crystal; system; functional; remark; defect-induced shift of the same atom's O K-edge onset [eV]; O K-edge NEXAFS centroid shift referenced to the same atom without the defect [eV]
am-InGaZnO4; "O atom (of a hydroxyl; neighbours In at 2.12 Å (which has 6 O), In at 2.13 Å (6 O); H at 0.963 Å; 0.96 Å from the defect) at interstitial H (charge +1; as a hydroxyl; nearest metals In at 2.6 Å, In at 2.7 Å, Ga at 3.0 Å, Ga at 3.0 Å and Zn at 3.4 Å)"; LAK with a full core hole on r2SCAN geometries; "such values missed their lab check; a learned potential made the glass"; 1.27; 0.90
amorphous 1:1:4 indium-gallium-zinc oxide; "O atom (neighbours Ga at 1.90 Å (which has 4 O), Zn at 2.02 Å (5 O), Zn at 2.07 Å (4 O), Zn at 2.10 Å (5 O); 3.96 Å from the defect) at an O vacancy (charge 0; the missing O was bonded to 1 In, 1 Ga and 1 Zn; nearest metals Ga at 1.4 Å, Zn at 1.5 Å, In at 2.8 Å, Ga at 3.3 Å and Zn at 3.5 Å)"; LAK with a full core hole on r2SCAN geometries; "such values missed their lab check; a learned potential made the glass"; -0.24; -0.19